Crystal & Case & Method & Remark & Isotropic component of the ¹⁷O hyperfine tensor [MHz] & ¹⁷O hyperfine tensor eigenvalue closest to zero [MHz] & Principal value of A(¹⁷O) with the second-largest magnitude [MHz] & Largest-magnitude principal value of the ¹⁷O hyperfine tensor [MHz] \\
\hline
amorphous In-Ga oxide (In:Ga = 1:2) & O atom (neighbours Ga at 1.79 Å (which has 4 O), In at 2.06 Å (4 O), In at 2.19 Å (6 O); 2.96 Å from the defect) at an O vacancy (charge +1; the missing O was bonded to 1 In and 2 Ga; nearest metals Ga at 2.0 Å, In at 2.0 Å, Ga at 2.5 Å, Ga at 3.0 Å and Ga at 3.4 Å) & LAK on r²SCAN geometries & not checked against measurements; a learned potential made the glass; this form is never the stable one in HSE06 & -63.6 & -53.8 & -54.5 & -82.5 \\
amorphous Ga2O3 & O atom (neighbours Ga at 1.89 Å (which has 3 O), Ga at 1.89 Å (4 O), Ga at 1.97 Å (5 O); 2.98 Å from the defect) at an O vacancy holding one H (charge 0; as H on metal; the missing O was bonded to 3 Ga; nearest metals Ga at 1.8 Å, Ga at 2.3 Å, Ga at 2.8 Å, Ga at 3.1 Å and Ga at 3.6 Å) & LAK on r²SCAN geometries & not checked against measurements; a learned potential made the glass; this form is never the stable one in HSE06 & -73.0 & -59.0 & -59.0 & -101 \\
non-crystalline Ga-Zn oxide of metal composition Ga:Zn = 1:5 & O atom (neighbours Zn at 1.92 Å (which has 4 O), Zn at 1.93 Å (4 O), Zn at 2.00 Å (4 O), Zn at 2.03 Å (3 O); 6.33 Å from the defect) at an O vacancy holding one H (charge 0; as H on metal; the missing O was bonded to 2 Ga and 1 Zn; nearest metals Ga at 1.9 Å, Ga at 2.1 Å, Zn at 2.5 Å, Zn at 2.8 Å and Zn at 2.8 Å) & LAK on r²SCAN geometries & not checked against measurements; a learned potential made the glass; it may ionize in a larger cell; this form is never the stable one in HSE06 & -72.0 & -63.9 & -64.1 & -88.0 \\
non-crystalline In-Zn oxide of metal composition In:Zn = 1:1 & O atom (neighbours Zn at 2.04 Å (which has 4 O), In at 2.07 Å (4 O), In at 2.19 Å (5 O); 2.4 Å from the defect) at an O vacancy holding one H (charge 0; as H on metal; the missing O was bonded to 3 In; nearest metals In at 2.0 Å, In at 2.3 Å, Zn at 2.8 Å, In at 2.8 Å and Zn at 3.2 Å) & HSE06 on r²SCAN geometries & not checked against measurements; a learned potential made the glass; it may ionize in a larger cell; this form is never the stable one in HSE06 & -73.0 & -51.0 & -52.0 & -115 \\
amorphous indium gallium zinc oxide with an atomic ratio of In:Ga:Zn = 5:1:6 & O atom (neighbours Ga at 1.92 Å (which has 5 O), Zn at 1.96 Å (4 O), In at 2.09 Å (4 O); 2.94 Å from the defect) at an O vacancy with one H 3.5 Å away (charge 0; as H on metal; the missing O was bonded to 3 In; the metals nearest to the vacant site are In at 2.0 Å, In at 2.3 Å, In at 2.5 Å, In at 2.8 Å and Zn at 3.4 Å) & HSE06 on r²SCAN geometries & not checked against measurements; a learned potential made the glass; it may ionize in a larger cell; this form is never the stable one in HSE06 & -31.1 & -21.9 & -22.4 & -49.0 \\
non-crystalline Ga-Zn oxide of metal composition Ga:Zn = 5:1 & O atom (neighbours Ga at 1.86 Å (which has 5 O), Ga at 1.86 Å (3 O), Zn at 1.99 Å (5 O); 3.25 Å from the defect) at an O vacancy (charge +1; the missing O was bonded to 3 Ga; nearest metals Ga at 1.9 Å, Ga at 2.1 Å, Ga at 2.9 Å, Ga at 3.0 Å and Zn at 3.5 Å) & LAK on r²SCAN geometries & not checked against measurements; a learned potential made the glass; this form is never the stable one in HSE06 & -36.0 & -27.8 & -28.1 & -52.3 \\
amorphous InGaZnO4 of low density (5.24 g/cm³) & O atom (neighbours Zn at 1.98 Å (which has 4 O), Zn at 1.99 Å (4 O), In at 2.20 Å (3 O), In at 2.30 Å (6 O); 5.43 Å from the defect) at an O vacancy holding one H (charge 0; as H on metal; the missing O was bonded to 2 Ga and 1 Zn; nearest metals Zn at 1.8 Å, Ga at 2.0 Å, Ga at 2.8 Å, Ga at 3.7 Å and Ga at 4.0 Å) & LAK on r²SCAN geometries & not checked against measurements; a learned potential made the glass; this form is never the stable one in HSE06 & -76.0 & -66.0 & -66.0 & -98.0 \\
non-crystalline Ga-Zn oxide of metal composition Ga:Zn = 1:1 & O atom (neighbours Ga at 1.86 Å (which has 4 O), Ga at 1.86 Å (3 O), Zn at 2.01 Å (4 O); 2.89 Å from the defect) at an O vacancy holding one H (charge 0; as H on metal; the missing O was bonded to 2 Ga and 1 Zn; nearest metals Ga at 1.8 Å, Ga at 1.8 Å, Ga at 3.5 Å, Zn at 3.6 Å and Zn at 3.6 Å) & HSE06 on r²SCAN geometries & not checked against measurements; a learned potential made the glass; this form is never the stable one in HSE06 & -86.0 & -72.0 & -73.0 & -113 \\